| formula | space group | case | functional | remark | result |
|---|---|---|---|---|---|
| MnRb2Cl6 | Fm-3m | spins parallel | BEEF-vdW | - | maximum local spin moment 2.879 μB |
| InB4P2As3 | Imm2 | - | vdW-DF | - | V/N 16.1 A^3/atom |
| AgScSe2 | C2/m | - | mTASK | - | calculated lowest direct band-gap energy E_dir 2.197 eV |
| C5H4Br2OS2 | C2/c | at 1 GPa | rVV10 | - | orientationally averaged effective hole mass (harmonic average) 0.878 m₀ |
| TlLiKSb | R3m | - | PBEsol+D3(BJ) | doubtful: the gap is so narrow that the bands may be crossed or inverted | calculated band gap 0.05 eV |
| TaAs2BiO10 | Fmm2 | at 8 GPa | r2SCAN | - | density of states within about 0.4 eV of the Fermi energy 0.069 states/eV per atom |
| GaNiPdPt | Pmmm | - | OFR2 | - | V/N 13.4 A^3/atom |
| Hg2Pb3S4Te | R3m | - | TM | doubtful: the gap is so narrow that the bands may be crossed or inverted | calculated band gap 0.02 eV |
| W3TaS4Te4 | Pm | - | rev-vdW-DF2 | - | E_f -0.53 eV atom⁻¹ |
| InNi4Lu2Si3 | P-4m2 | - | PBEsol | - | calculated band gap 0.00 eV |
| Fe2RuMo | P4/mmm | - | PBEsol | not the ground state | density of states within about 0.2 eV of the Fermi energy 1.171 states/eV per atom; mean Fermi speed 3.368 10⁵ m/s; spin polarisation near the Fermi level -30.54 %; maximum local spin moment 0.747 μB; magnetocrystalline anisotropy energy (positive for an easy axis) -0.022 meV atom⁻¹; uniaxial magnetocrystalline anisotropy constant Ku (positive for easy axis) -0.287 MJ/m³ |
| CdMg3CsSb3 | Pmm2 | - | PBEsol | - | E_f -0.42 eV atom⁻¹ |
| La2MnCuSi4 | Amm2 | - | LDA | - | density of states within about 0.2 eV of the Fermi energy 0.644 states/eV per atom; spin polarisation near the Fermi level -39.49 %; maximum local spin moment 2.196 μB |
| W4SeTe7 | Pm | - | rev-vdW-DF2 | doubtful | electron band mass 0.46 m₀ |
| Mg2AgAu3Cd10 | Cm | - | PET-MAD-S 1.6 (machine-learned potential) | without LO-TO splitting | ω_max(Γ) 247 cm⁻¹ |
| Sc4SnGeSe2 | P2/m | - | r2SCAN | - | calculated band gap 0.00 eV |